DFT results

r²SCAN predicts that cleavage on the (11-20) plane of hexagonal Ti [P63/mmc] (cut between atomic planes 1.47 Å apart) (remark: in r2SCAN the structure is unstable, or nearly so, even before it's strained; r2SCAN probably overstates the clean faces' magnetism) has a maximum local magnetic moment at large rigid separation of 0.88 Bohr magnetons.
PBEsol on rescaled r2SCAN geometries gives a free-standing 0.46 nm diameter [0001] nanowire of trigonal Ta2N [P-3m1] (6 atoms per repeat, as Ta4N2) a maximum atomic magnetic moment of 0.08 Bohr magnetons, a lowest site magnetic moment (largest moment taken as positive) of 0.01 Bohr magnetons and a sum of local magnetic moments per 6-atom cell of 0.24 Bohr magnetons.
RPBE on rescaled r2SCAN geometries predicts that a free-standing 2.31 nm thick (111) film of TiAl [P4/mmm] (indices of the four-atom cell, 10 atomic layers) (remark: a lower magnetic state may have been missed; functionals differ widely on its moments) has a maximum atomic magnetic moment of 0.91 Bohr magnetons, a lowest site magnetic moment (largest moment taken as positive) of -0.09 Bohr magnetons and a sum of local magnetic moments per 20-atom cell of 1.92 Bohr magnetons.
PBEsol on rescaled r2SCAN geometries predicts that a free-standing 1.33 nm diameter [110] nanowire of tetragonal TiAl3 [I4/mmm] (D022 structure, 48 atoms per repeat, as Al36Ti12) has a maximum atomic magnetic moment of 0.89 Bohr magnetons, a lowest site magnetic moment (largest moment taken as positive) of -0.53 Bohr magnetons and a sum of local magnetic moments per 48-atom cell of 1.63 Bohr magnetons.
RPBE on rescaled r2SCAN geometries predicts that a free-standing 2.96 nm thick (110) film of cubic Rh [Fm-3m] (22 atomic layers) (remark: functionals differ widely on its moments) has a maximum atomic magnetic moment of 0.00 Bohr magnetons.
RPBE on rescaled r2SCAN geometries predicts that a free-standing 3.09 nm thick (101) film of tetragonal Al3Os2 [I4/mmm] (51 atomic layers, both faces Al-terminated and cut 0.59 Å above the next Al layer) (remark: functionals differ widely on its moments) has a maximum atomic magnetic moment of 0.19 Bohr magnetons, a lowest site magnetic moment (largest moment taken as positive) of 0.00 Bohr magnetons and a sum of local magnetic moments per 51-atom cell of 0.48 Bohr magnetons.